Computed values

potassium indium tungstate (space group P-3m1); PET-OMat-S (machine-learned potential); GH 17.31 GPa; aggregate Young's modulus Y (VRH) 43.66 GPa; C11 81.76 GPa; C12 36.46 GPa; C13 12.63 GPa; C33 30.67 GPa
IrCu5 (space group R32); PET-OMAD-S (machine-learned potential); GH 55.73 GPa; aggregate Young's modulus Y (VRH) 151.8 GPa; C11 269.5 GPa; C12 166.3 GPa; C13 118.7 GPa; C33 306.6 GPa
Ti6SnSb2 (space group P-62m); SevenNet-l3i5 (machine-learned potential) (remark: doubtful: it relaxed to a cell whose proportions differ from the given one's by over 8%); GH 18.69 GPa; aggregate Young's modulus Y (VRH) 53.23 GPa; C11 136.9 GPa; C12 125.8 GPa; C13 99.54 GPa; C33 134.8 GPa
Ge2Sn2S3Se (space group Cm); SevenNet-l3i5 (machine-learned potential); GH 14.11 GPa; aggregate Young's modulus Y (VRH) 37.00 GPa; νH 0.311; polycrystalline P-wave velocity 3.295 km/s; polycrystalline transverse sound velocity 1.724 km/s; θD^el 198.0 K
Rb2CdF2Br2 (space group I4/mmm); PBEsol; GH 10.49 GPa; aggregate Young's modulus Y (VRH) 27.26 GPa; C11 50.55 GPa; C12 26.56 GPa; C13 7.50 GPa
YAs2P (space group Pm); PET-OMat-S (machine-learned potential); GH 44.54 GPa; aggregate Young's modulus Y (VRH) 109.6 GPa; νH 0.230; polycrystalline P-wave velocity 4.917 km/s; polycrystalline transverse sound velocity 2.910 km/s; θD^el 346.3 K
Co3RhFe2Ga2 (space group Fmmm); MACE-MPA-0 (machine-learned potential); GH 81.02 GPa; aggregate Young's modulus Y (VRH) 213.7 GPa; frequency of the highest optical mode at Γ in the computed cell 288.1 1/cm; ΔH_mix relative to Co2FeGa (P4/mmm) and Rh2FeGa (P4/mmm) 29.36 meV per atom; νH 0.319; polycrystalline P-wave velocity 5.875 km/s
Hg2SnSiAs4 (space group I-4); SG4; GH 25.84 GPa; aggregate Young's modulus Y (VRH) 67.97 GPa; C11 85.56 GPa; C12 49.14 GPa; C13 50.93 GPa; C33 79.64 GPa
AuIrSe2 (space group R-3m); PET-OMAD-S (machine-learned potential); GH 25.24 GPa; aggregate Young's modulus Y (VRH) 70.13 GPa; C11 127.2 GPa; C12 67.58 GPa; C13 87.82 GPa; C33 284.5 GPa
Al4BP5 (space group I-4m2); PET-MAD-S 1.6 (machine-learned potential); GH 58.27 GPa; aggregate Young's modulus Y (VRH) 143.9 GPa; C11 172.2 GPa; C12 30.36 GPa; C13 61.84 GPa; C33 164.6 GPa
Mg2HgSTe2 (space group Imm2); MACE-MPA-0 (machine-learned potential); GH 14.06 GPa; aggregate Young's modulus Y (VRH) 37.47 GPa; νH 0.332; polycrystalline P-wave velocity 3.461 km/s; polycrystalline transverse sound velocity 1.735 km/s; θD^el 182.9 K
ScNbV2P2 (space group I4mm); PET-OMAD-S (machine-learned potential); GH 77.43 GPa; aggregate Young's modulus Y (VRH) 201.6 GPa; C11 221.9 GPa; C12 181.7 GPa; C13 94.06 GPa; C33 341.4 GPa
Mg3ZnSe3Te (space group Cm); PBEsol; GH 15.29 GPa; aggregate Young's modulus Y (VRH) 41.36 GPa; frequency of the highest optical mode at Γ in the computed cell 308.7 1/cm; ΔH_mix relative to Zn4Se3Te (Cm) and Mg4Se3Te (Cm) 10.33 meV per atom; νH 0.353; polycrystalline P-wave velocity 4.151 km/s
Cs2N3Br (space group P4/mbm); PET-OMat-S (machine-learned potential); GH 7.10 GPa; aggregate Young's modulus Y (VRH) 18.17 GPa; C11 24.23 GPa; C12 13.35 GPa; C13 4.22 GPa; C33 32.15 GPa
ZnHgC4N4Se3S (space group P1); MACE-MPA-0 (machine-learned potential) (remark: doubtful: it relaxed to a cell whose proportions differ from the given one's by over 8%); GH 2.79 GPa; aggregate Young's modulus Y (VRH) 7.47 GPa; νH 0.341; polycrystalline P-wave velocity 1.951 km/s; polycrystalline transverse sound velocity 0.958 km/s; θD^el 109.6 K
Ta2W3Nb2 (space group R-3m); PET-MAD-S 1.6 (machine-learned potential); GH 62.07 GPa; aggregate Young's modulus Y (VRH) 166.1 GPa; C11 261.2 GPa; C12 130.2 GPa; C13 124.2 GPa; C33 259.2 GPa
TiPdAu2 (space group Pmmn); EAM (force field); GH 31.50 GPa; aggregate Young's modulus Y (VRH) 88.25 GPa; νH 0.401; polycrystalline P-wave velocity 3.761 km/s; polycrystalline transverse sound velocity 1.530 km/s; θD^el 200.9 K
MgZrPbO5 (space group P-1); PBEsol; GH 58.01 GPa; aggregate Young's modulus Y (VRH) 152.6 GPa; νH 0.316; polycrystalline P-wave velocity 5.728 km/s; polycrystalline transverse sound velocity 2.974 km/s
Sn3GeSe8 (space group P2/m); r2SCAN+rVV10; GH 20.04 GPa; aggregate Young's modulus Y (VRH) 50.14 GPa; νH 0.251
Sc2S2Te (space group Immm); PET-OMAD-S (machine-learned potential); GH 32.28 GPa; aggregate Young's modulus Y (VRH) 79.58 GPa; νH 0.233; polycrystalline P-wave velocity 4.888 km/s; polycrystalline transverse sound velocity 2.885 km/s; θD^el 329.4 K
TiAlC2 (space group P4/mmm); PET-OMat-S (machine-learned potential); GH 106.0 GPa; aggregate Young's modulus Y (VRH) 272.3 GPa; C11 386.0 GPa; C12 131.5 GPa; C13 128.6 GPa; C33 346.5 GPa
Rb2NaMgF6 (space group Fm-3m); PET-MAD-S 1.6 (machine-learned potential); GH 17.82 GPa; aggregate Young's modulus Y (VRH) 46.81 GPa; C11 72.78 GPa; C12 26.41 GPa; C44 14.93 GPa; νH 0.314
Na2LaBiSe4 (space group P2/m); MACE-MPA-0 (machine-learned potential); GH 18.38 GPa; aggregate Young's modulus Y (VRH) 46.50 GPa; νH 0.265; polycrystalline P-wave velocity 3.329 km/s; polycrystalline transverse sound velocity 1.883 km/s; θD^el 204.3 K
cubic strontium disilicide; PBEsol; GH 32.01 GPa; aggregate Young's modulus Y (VRH) 82.15 GPa; C11 86.67 GPa; C12 51.42 GPa; C44 47.70 GPa; νH 0.283